Relaxed structures from a DFT study of Si on P's site at the perfect screw dislocation in GaP (F-43m)

They can include metastable forms and reference structures, such as a clean host or a free molecule. Learned potentials proposed many of the starting structures, and made any amorphous part.

The defect in the dipole's cell (Ga288P287Si, charge -1), relaxed in r2SCAN:
576
Lattice="20.4179 -18.8984 1.9269 19.8643 18.8984 -1.9277 0 0 15.4207" pbc="T T T"
Ga 28.944 9.836 -0.938
P 13.309 8.985 -0.711
P 26.704 9.098 -0.727
Ga 13.307 6.63 -0.644
Ga 15.531 9.793 -0.569
Ga 24.45 13.035 -0.573
P 17.796 5.888 -0.48
P 24.483 5.942 -0.541
Ga 20.018 6.696 -0.465
P 20.008 9.057 -0.506
Ga 22.232 9.864 -0.545
P 15.529 12.151 -0.536
P 22.224 12.227 -0.487
Ga 17.747 12.959 -0.452
Ga 17.826 3.531 -0.34
P 17.736 15.318 -0.311
Ga 19.943 16.135 -0.284
Ga 39.154 0.385 0.024
P 19.873 18.492 -0.028
Ga 5.564 0.46 0.097
Ga 28.863 0.514 0.226
P 24.699 -3.515 0.371
Ga 13.575 -2.841 0.367
P 5.475 2.807 0.369
Ga 34.583 3.464 0.414
Ga 26.935 -2.714 0.471
P 32.363 2.624 0.57
Ga 7.7 3.558 0.608
Ga 11.348 -6.053 0.742
P 11.393 -3.734 0.661
P 7.701 5.927 0.71
P 29.215 -6.696 0.804
Ga 30.079 6.682 0.868
P 9.94 9.039 0.948
P 30.082 9.047 0.943
Ga 9.933 6.678 1.028
P 9.088 -6.701 1.072
Ga 31.428 -5.868 1.166
Si 31.409 -3.48 1.249
Ga 27.833 3.669 1.243
P 27.825 6.002 1.168
Ga 12.185 9.784 1.178
Ga 25.589 9.883 1.24
P 12.238 2.68 1.295
P 14.439 5.857 1.328
P 25.59 12.251 1.309
Ga 16.664 6.659 1.425
Ga 23.366 6.726 1.394
P 16.656 9.019 1.375
P 23.36 9.088 1.366
Ga 18.879 9.826 1.422
Ga 14.395 12.939 1.378
P 4.556 -3.499 1.52
Ga 33.657 -2.82 1.527
Ga 6.767 -2.662 1.452
P 10.303 -0.551 1.502
P 25.628 2.795 1.519
Ga 14.455 3.496 1.471
P 21.142 5.918 1.47
P 18.87 12.186 1.47
Ga 21.09 12.995 1.465
P 18.95 2.741 1.623
Ga 21.166 3.556 1.606
P 21.062 15.353 1.617
P 33.547 -0.452 1.837
Ga 12.441 0.356 1.845
Ga 25.592 0.421 1.826
P 16.823 -0.435 1.949
P 23.407 -0.382 1.91
Ga 2.198 0.422 1.926
Ga 19.029 0.387 1.898
Ga 35.771 0.368 1.932
P 6.687 -0.323 2.005
P 19.226 -16.156 2.203
Ga 21.438 -15.337 2.217
P 21.331 -3.548 2.2
Ga 16.885 -2.791 2.188
Ga 23.547 -2.731 2.236
P 19.143 -6.717 2.348
P 14.671 -3.605 2.314
P 35.736 2.717 2.295
Ga 4.361 3.589 2.309
P 21.414 -12.977 2.35
Ga 16.933 -12.252 2.395
Ga 23.637 -12.172 2.422
P 16.929 -9.887 2.445
Ga 19.154 -9.079 2.396
Ga 14.681 -5.964 2.443
Ga 21.366 -5.907 2.352
P 14.707 -13.061 2.49
P 23.633 -9.81 2.45
P 25.862 -6.64 2.506
P 28.118 -3.481 2.523
Ga 10.196 -2.799 2.498
Ga 25.859 -8.999 2.578
P 8.826 2.887 2.622
Ga 31.221 3.488 2.627
Ga 12.456 -9.11 2.653
P 12.459 -6.753 2.667
Ga 28.106 -5.851 2.667
P 31.22 5.863 2.725
Ga 8.745 0.567 2.895
Ga 28.892 0.556 2.85
Ga 28.949 9.853 2.919
P 11.081 5.872 3.023
P 32.602 -6.773 3.08
Ga 7.963 -5.862 3.059
P 28.966 2.881 3.124
Ga 11.079 3.502 3.12
Ga 26.71 6.737 3.144
P 26.711 9.099 3.14
P 7.988 -3.485 3.219
Ga 30.37 -2.753 3.243
Ga 13.311 6.648 3.219
P 13.304 9.009 3.153
P 24.485 5.947 3.316
P 20.006 9.05 3.347
Ga 15.53 9.801 3.287
Ga 22.23 9.858 3.309
P 15.523 12.161 3.318
Ga 24.448 13.026 3.276
P 34.83 -3.599 3.432
Ga 24.506 3.585 3.435
P 17.79 5.877 3.375
Ga 20.013 6.689 3.388
P 22.224 12.219 3.366
Ga 17.744 12.965 3.406
Ga 3.408 -2.723 3.505
P 15.59 2.701 3.457
Ga 17.813 3.516 3.516
Ga 37.029 -2.795 3.563
P 22.29 2.776 3.551
P 17.727 15.326 3.552
Ga 19.936 16.143 3.579
P 26.826 -0.329 3.739
P 3.268 -0.377 3.835
P 20.148 -0.407 3.846
P 36.967 -0.434 3.798
Ga 15.631 0.356 3.818
Ga 22.342 0.419 3.818
Ga 39.168 0.387 3.849
P 19.85 18.499 3.84
P 13.383 -0.458 3.918
Ga 32.583 0.344 3.899
Ga 5.447 0.43 3.918
P 22.566 -16.122 4.122
P 18.006 -3.582 4.128
Ga 20.219 -2.762 4.101
Ga 18.09 -15.375 4.16
P 24.679 -3.5 4.229
Ga 13.524 -2.808 4.221
P 5.488 2.8 4.226
P 18.068 -13.014 4.302
Ga 20.29 -12.204 4.286
P 20.281 -9.843 4.326
P 22.497 -6.673 4.304
Ga 18.028 -5.941 4.27
Ga 26.898 -2.675 4.283
P 30.44 -0.547 4.272
Ga 34.594 3.493 4.283
P 24.76 -12.951 4.355
Ga 15.812 -9.11 4.389
Ga 22.507 -9.035 4.362
P 15.808 -6.75 4.355
Ga 24.725 -5.863 4.388
Ga 13.588 -12.271 4.462
Ga 26.985 -12.161 4.525
P 13.589 -9.912 4.531
P 26.986 -9.805 4.529
P 11.278 -3.509 4.497
P 32.38 2.676 4.457
Ga 7.691 3.677 4.503
Ga 11.299 -5.904 4.59
P 7.686 6.007 4.579
Ga 29.224 -9.049 4.747
P 29.232 -6.691 4.662
Ga 30.074 6.667 4.715
P 30.079 9.036 4.791
P 9.943 9.053 4.806
P 9.08 -6.676 4.933
Ga 9.939 6.692 4.882
Ga 31.497 -6.04 4.994
P 27.841 5.926 5.033
P 31.53 -3.723 5.101
Ga 27.844 3.553 5.136
Ga 12.182 9.797 5.057
Ga 25.579 9.888 5.093
P 12.226 2.631 5.181
P 14.436 5.836 5.183
P 16.658 9.013 5.226
P 23.356 9.084 5.222
P 25.576 12.247 5.167
Ga 14.405 12.93 5.247
Ga 6.787 -2.697 5.279
Ga 14.449 3.469 5.336
P 21.138 5.918 5.324
Ga 16.661 6.65 5.28
Ga 23.361 6.721 5.25
Ga 18.882 9.823 5.275
P 18.876 12.185 5.321
Ga 21.098 12.997 5.316
P 4.564 -3.513 5.367
Ga 33.715 -2.852 5.375
P 25.617 2.804 5.375
Ga 8.717 0.525 5.513
P 18.949 2.74 5.474
Ga 21.164 3.558 5.457
P 21.076 15.359 5.466
Ga 25.707 0.454 5.645
P 33.78 -0.491 5.706
P 16.818 -0.442 5.744
Ga 19.015 0.384 5.722
P 6.58 -0.371 5.792
P 23.486 -0.366 5.762
Ga 2.191 0.422 5.813
Ga 35.929 0.358 5.788
Ga 12.353 0.32 5.914
Ga 16.875 -2.796 6.028
P 19.227 -16.156 6.052
Ga 21.44 -15.341 6.067
P 14.664 -3.613 6.137
P 21.339 -3.539 6.065
Ga 23.555 -2.716 6.104
P 35.757 2.703 6.143
Ga 4.359 3.588 6.149
P 21.418 -12.98 6.203
P 19.149 -6.71 6.209
Ga 21.373 -5.9 6.211
Ga 16.94 -12.24 6.254
Ga 23.641 -12.172 6.277
P 16.934 -9.878 6.306
P 23.633 -9.812 6.304
Ga 19.158 -9.072 6.255
Ga 14.678 -5.973 6.283
P 28.088 -3.51 6.344
P 14.716 -13.041 6.358
Ga 25.863 -9.018 6.428
P 25.855 -6.657 6.355
P 8.822 2.764 6.411
Ga 12.452 -9.116 6.474
P 12.45 -6.755 6.462
Ga 28.091 -5.871 6.521
Ga 31.184 3.497 6.506
Ga 10.196 -2.893 6.566
P 30.431 -0.565 6.569
P 31.205 5.869 6.586
Ga 28.944 9.836 6.772
Ga 7.944 -5.875 6.927
Ga 30.342 -2.895 6.9
P 10.29 -0.569 6.909
Ga 11.04 3.503 6.949
P 11.067 5.868 6.873
P 32.595 -6.746 6.993
P 28.962 2.763 7.044
Ga 26.703 6.744 6.971
P 13.311 8.985 7
P 26.704 9.098 6.983
P 7.949 -3.512 7.105
Ga 13.308 6.628 7.067
Ga 15.535 9.788 7.141
Ga 24.452 13.034 7.137
P 17.798 5.887 7.231
P 24.483 5.942 7.169
Ga 20.02 6.695 7.245
P 20.01 9.056 7.204
Ga 22.234 9.863 7.165
P 15.533 12.147 7.175
P 22.227 12.226 7.223
P 34.812 -3.61 7.32
P 15.617 2.706 7.318
Ga 24.501 3.58 7.307
Ga 17.752 12.956 7.258
Ga 37.021 -2.797 7.429
Ga 3.424 -2.715 7.354
P 22.281 2.775 7.404
Ga 17.827 3.529 7.371
P 17.735 15.315 7.401
Ga 19.945 16.135 7.427
Ga 32.495 0.312 7.548
Ga 22.331 0.418 7.644
P 3.35 -0.366 7.694
P 20.121 -0.402 7.69
P 26.717 -0.375 7.661
P 36.963 -0.442 7.713
Ga 15.792 0.365 7.669
Ga 39.156 0.385 7.735
P 19.874 18.491 7.683
P 13.64 -0.486 7.755
Ga 5.566 0.461 7.807
P 22.56 -16.119 7.98
Ga 18.101 -15.372 8.015
P 17.988 -3.575 7.981
Ga 20.202 -2.758 7.952
Ga 28.854 0.522 7.951
Ga 20.294 -12.205 8.139
Ga 18.018 -5.936 8.125
P 24.701 -3.514 8.084
Ga 13.575 -2.842 8.077
P 5.476 2.808 8.08
Ga 34.586 3.467 8.122
P 18.074 -13.013 8.156
P 24.763 -12.949 8.214
P 20.285 -9.844 8.18
Ga 15.802 -9.104 8.246
Ga 22.51 -9.037 8.218
P 15.795 -6.741 8.212
P 22.5 -6.677 8.16
Ga 24.729 -5.872 8.246
Ga 26.931 -2.703 8.173
Ga 13.576 -12.255 8.321
P 32.366 2.63 8.281
Ga 7.701 3.56 8.318
Ga 26.983 -12.142 8.411
P 13.57 -9.885 8.387
P 26.987 -9.787 8.398
P 11.393 -3.734 8.371
P 7.702 5.929 8.421
P 29.224 -6.671 8.521
Ga 11.348 -6.053 8.452
Ga 29.231 -9.039 8.61
Ga 30.079 6.683 8.577
Ga 9.934 6.677 8.739
P 9.94 9.041 8.661
P 30.081 9.048 8.653
P 9.088 -6.701 8.782
Ga 31.446 -5.899 8.869
P 27.825 6.004 8.877
Ga 12.181 9.789 8.881
P 31.421 -3.505 8.964
P 12.239 2.68 9.005
Ga 27.833 3.672 8.953
P 14.441 5.855 9.038
Ga 25.59 9.883 8.95
P 25.591 12.251 9.019
Ga 16.666 6.657 9.135
Ga 23.366 6.725 9.105
P 16.658 9.017 9.086
P 23.36 9.088 9.077
Ga 18.881 9.823 9.132
Ga 14.404 12.932 9.09
P 4.56 -3.499 9.229
Ga 33.669 -2.812 9.238
Ga 6.77 -2.662 9.161
P 10.303 -0.552 9.213
P 25.629 2.795 9.229
Ga 14.455 3.494 9.181
P 21.143 5.918 9.181
P 18.873 12.183 9.18
Ga 21.092 12.993 9.174
P 18.95 2.741 9.334
Ga 21.166 3.556 9.317
P 21.068 15.351 9.323
P 33.53 -0.459 9.542
Ga 25.59 0.421 9.539
P 23.405 -0.381 9.62
Ga 2.199 0.421 9.637
Ga 12.441 0.356 9.556
Ga 19.029 0.387 9.61
Ga 35.773 0.354 9.641
P 16.823 -0.435 9.66
P 6.688 -0.323 9.714
P 19.226 -16.157 9.913
Ga 21.439 -15.337 9.927
P 21.33 -3.548 9.909
Ga 16.883 -2.792 9.9
Ga 23.546 -2.73 9.948
P 14.67 -3.605 10.025
P 35.729 2.704 10.004
Ga 4.361 3.588 10.02
P 21.416 -12.977 10.06
Ga 16.934 -12.252 10.105
Ga 23.639 -12.17 10.133
Ga 19.154 -9.079 10.106
P 19.143 -6.717 10.058
Ga 21.366 -5.906 10.062
P 14.708 -13.06 10.2
P 16.929 -9.887 10.155
P 23.637 -9.807 10.16
P 25.866 -6.636 10.218
Ga 14.681 -5.964 10.153
P 28.127 -3.478 10.232
Ga 10.197 -2.8 10.209
Ga 25.864 -8.998 10.29
P 8.826 2.887 10.331
Ga 31.219 3.492 10.339
Ga 12.456 -9.11 10.363
P 12.459 -6.753 10.377
Ga 28.11 -5.854 10.395
P 31.22 5.865 10.435
Ga 8.745 0.566 10.605
Ga 28.882 0.566 10.551
Ga 28.949 9.853 10.63
P 11.08 5.872 10.732
P 32.598 -6.754 10.796
Ga 7.964 -5.862 10.77
P 28.964 2.887 10.836
Ga 11.079 3.501 10.83
P 7.989 -3.485 10.93
Ga 13.309 6.651 10.923
Ga 26.71 6.738 10.855
P 13.3 9.013 10.856
P 26.711 9.1 10.851
Ga 30.345 -2.792 10.956
P 24.485 5.947 11.027
Ga 15.529 9.8 10.995
Ga 22.23 9.857 11.02
P 15.521 12.16 11.032
Ga 24.448 13.026 10.986
P 34.812 -3.607 11.148
Ga 24.507 3.585 11.147
P 17.79 5.877 11.086
Ga 20.013 6.689 11.099
P 20.006 9.05 11.059
P 22.224 12.219 11.076
Ga 17.744 12.963 11.114
Ga 3.413 -2.724 11.213
P 15.59 2.702 11.167
Ga 17.813 3.516 11.227
Ga 37.025 -2.797 11.268
P 22.29 2.776 11.262
P 17.734 15.324 11.25
Ga 19.94 16.141 11.281
P 3.268 -0.378 11.545
P 36.964 -0.438 11.51
P 26.826 -0.329 11.45
Ga 15.631 0.356 11.529
Ga 22.342 0.419 11.53
P 13.383 -0.458 11.629
P 20.149 -0.407 11.557
Ga 5.447 0.428 11.628
Ga 32.585 0.352 11.614
Ga 39.167 0.384 11.559
P 19.849 18.496 11.55
P 22.565 -16.123 11.832
P 18.006 -3.582 11.839
Ga 20.219 -2.762 11.811
Ga 18.086 -15.383 11.87
P 24.687 -3.501 11.93
Ga 13.524 -2.808 11.932
P 30.442 -0.536 11.938
P 5.487 2.798 11.936
P 18.064 -13.02 12.011
Ga 20.287 -12.208 11.996
P 20.28 -9.846 12.035
P 22.497 -6.674 12.013
Ga 18.028 -5.941 11.98
Ga 26.905 -2.673 12.011
Ga 34.594 3.492 11.995
P 24.76 -12.952 12.066
Ga 15.812 -9.11 12.1
Ga 22.506 -9.037 12.072
P 15.808 -6.75 12.066
Ga 24.725 -5.864 12.102
Ga 13.589 -12.271 12.172
Ga 26.985 -12.162 12.237
P 13.589 -9.912 12.241
P 26.985 -9.806 12.241
P 11.278 -3.509 12.208
P 32.379 2.68 12.167
Ga 7.69 3.675 12.213
Ga 11.299 -5.904 12.301
P 7.684 6.003 12.289
P 29.231 -6.694 12.382
Ga 30.073 6.669 12.426
Ga 29.223 -9.052 12.465
P 9.941 9.048 12.518
P 30.078 9.037 12.501
P 9.08 -6.675 12.644
Ga 9.937 6.689 12.592
Ga 31.494 -6.038 12.726
P 27.841 5.928 12.744
P 31.519 -3.72 12.792
Ga 27.843 3.555 12.849
Ga 12.18 9.799 12.763
Ga 25.579 9.888 12.804
P 12.226 2.632 12.891
P 14.433 5.839 12.89
P 16.654 9.015 12.937
P 23.355 9.084 12.933
P 25.575 12.247 12.878
Ga 6.787 -2.698 12.99
Ga 14.447 3.472 13.044
P 21.138 5.918 13.035
Ga 16.659 6.652 12.989
Ga 23.361 6.722 12.961
Ga 18.879 9.824 12.985
P 18.874 12.186 13.031
Ga 14.394 12.937 12.958
Ga 21.095 12.997 13.026
P 4.564 -3.513 13.078
Ga 33.709 -2.853 13.102
P 25.617 2.803 13.086
Ga 8.717 0.525 13.224
P 18.949 2.741 13.184
Ga 21.164 3.559 13.168
P 21.073 15.359 13.174
P 33.778 -0.493 13.416
Ga 19.016 0.385 13.433
Ga 25.712 0.453 13.361
P 6.58 -0.372 13.502
P 16.819 -0.442 13.455
P 23.489 -0.367 13.472
Ga 2.19 0.42 13.522
Ga 35.927 0.356 13.504
Ga 12.352 0.32 13.624
Ga 16.876 -2.796 13.739
P 19.224 -16.16 13.763
Ga 21.437 -15.344 13.777
P 14.664 -3.613 13.848
P 21.343 -3.54 13.772
Ga 23.562 -2.719 13.81
P 21.415 -12.984 13.913
P 19.149 -6.711 13.918
Ga 21.373 -5.901 13.921
P 35.755 2.701 13.855
Ga 4.356 3.584 13.859
Ga 16.939 -12.242 13.964
Ga 23.637 -12.175 13.987
P 16.933 -9.879 14.016
P 23.629 -9.816 14.014
Ga 19.158 -9.073 13.965
Ga 14.678 -5.972 13.993
P 28.074 -3.507 14.04
P 14.715 -13.042 14.067
Ga 25.859 -9.022 14.14
P 25.851 -6.661 14.065
P 8.821 2.763 14.121
Ga 12.452 -9.115 14.184
P 12.451 -6.754 14.173
Ga 28.085 -5.872 14.241
P 30.422 -0.571 14.229
Ga 31.182 3.498 14.223
Ga 10.196 -2.893 14.277
P 31.205 5.87 14.296
Ga 7.943 -5.874 14.638
Ga 30.32 -2.894 14.617
P 10.29 -0.569 14.619
P 11.066 5.868 14.583
P 32.586 -6.755 14.716
Ga 11.04 3.503 14.659
Ga 26.703 6.744 14.683
P 7.948 -3.511 14.817
P 28.961 2.764 14.755
P 34.834 -3.607 15.028
P 15.615 2.709 15.028
Ga 24.501 3.58 15.017
Ga 37.03 -2.799 15.127
Ga 3.422 -2.716 15.064
P 22.282 2.775 15.114
Ga 32.484 0.296 15.261
P 3.349 -0.366 15.404
P 20.122 -0.403 15.4
P 26.721 -0.38 15.374
P 36.964 -0.443 15.426
Ga 15.791 0.366 15.379
Ga 22.334 0.417 15.354
P 13.64 -0.485 15.466
P 22.557 -16.122 15.69
Ga 18.099 -15.374 15.727
P 17.99 -3.575 15.691
Ga 20.206 -2.759 15.661
Ga 20.293 -12.206 15.85
Ga 18.019 -5.936 15.835
P 18.072 -13.015 15.866
P 24.757 -12.956 15.924
P 20.283 -9.846 15.891
Ga 22.508 -9.039 15.928
P 15.795 -6.741 15.922
P 22.497 -6.679 15.87
Ga 13.576 -12.255 16.032
Ga 15.802 -9.104 15.956
Ga 24.725 -5.874 15.956
Ga 26.976 -12.151 16.121
P 13.57 -9.885 16.097
P 26.976 -9.801 16.108
Ga 29.215 -9.047 16.318
